First-principles data

crystal & space group & method & enthalpy of formation [eV/atom] \\
\hline
K2Mn2FeS4 & Ibam & r²SCAN+rVV10 & -1.16 \\
RbTeTl & P4/nmm & r²SCAN+rVV10 & -0.76 \\